Computed values

yttrium manganese vanadium silicide YMnVSi₂ in I4̄m2, no. 119 | LDA (remark: doubtful) | electronic DOS in a window of about ±0.4 eV centered on the Fermi energy: 0.714 states/eV per atom | electron spin polarization in an energy window around E_F: -3.78 % | largest single-site spin moment (m_max): 2.648 Bohr magnetons
AgCd2AlTe4 in I-42m, Sb substituting for Te, 1 in 16 | HSE06 | computed largest E_g near the Fermi energy: 1.448 eV | computed ε(lowest unoccupied) − ε(highest occupied): 0.000 eV
strontium silver oxide SrAgO₂ in C2/m, no. 12, (1 1 0) facet, 14.3 Å thick film | TASK | computed VBM–CBM gap: 0.00 eV
indium bismuth telluride In₂Bi₂Te₅ in P3̄m1, no. 164, Pb at the In position, 1-in-8 replacement | OFR2 (remark: doubtful: it includes the strain energy of another functional's geometry) | substitution energy: -0.02 eV
Rb2MnSe2 in Ibam, Na substituting for Rb, 1 in 12 | r2SCAN+rVV10 (remark: not the ground state) | total magnetization of the cell: 30 Bohr magnetons | largest single-site spin moment (m_max): 4.462 Bohr magnetons
Sc₃Cu₃SeS₅ in P31m, no. 157 | HSE06 | Hill-averaged shear modulus G_H: 35.61 GPa | VRH-averaged elastic modulus E: 93.19 GPa | E_mix (ref. ScCuSe₂ and ScCuS₂, both P3m1): 1.093 meV per atom | Voigt-Reuss-Hill Poisson ratio ν_VRH: 0.308 | longitudinal wave velocity of the polycrystalline aggregate: 5.577 km/s | polycrystalline transverse sound velocity: 2.935 km/s
calcium scandium hafnium nitride CaScHf₂N₄ in Imma, no. 74 | LDA | electronic DOS in a window of about ±0.4 eV centered on the Fermi energy: 0.162 states/eV per atom
zirconium titanium vanadium selenide ZrTiVSe₆ in Cm, no. 8 | rVV10 | average volume per atom: 23.8 A^3/atom
discandium trisulfide in Fddd, no. 70 | HISS | computed largest E_g near the Fermi energy: 2.490 eV | computed ε(lowest unoccupied) − ε(highest occupied): 2.490 eV [measured: band gap 2.8 eV]
lanthanum palladium aluminum silicide La₂Pd₄Al₃Si in P4̄m2, no. 115, In at the Pd position (site 2 of 3), 1-in-16 replacement | r2SCAN+SOC | substitution energy: 0.95 eV
ordered InTe₀.₂₅Se₀.₃₇₅S₀.₃₇₅, neutral In on the Se site (site 2 of 3) in a sheet, supercell of 32 atoms | HSE06 | computed ε(lowest unoccupied) − ε(highest occupied): 0.000 eV
BaSnS3 in Pnma, (010) surface, 5.9 Å film | HSE06 | EA: 3.37 eV
K₂Rb₃AuO₂Te in Pmm2, no. 25 | HSE06 | mean bond length at the Rb site for 2-fold coordination: 2.833 Å
rocksalt lead monoselenide in Fm3̄m, no. 225, Te at the Pb position, 1-in-16 replacement | PBEsol (remark: doubtful) | substitution energy: 1.64 eV
Bi₅SbSe₃Te₆ in Cm, no. 8, nanosheet, 1 layer thick | HSE06+D3(BJ) (remark: doubtful: it includes the strain energy of another functional's geometry) | formation energy from the elements: -0.16 eV per atom
intermetallic NiCu₂Al₂, slab cut parallel to the (0001) plane, thickness ≈ 10 Å, indices referred to the ordered cell, Mg substituted for the outermost Al | HSE12s (remark: doubtful) | largest single-site spin moment (m_max): 1.352 Bohr magnetons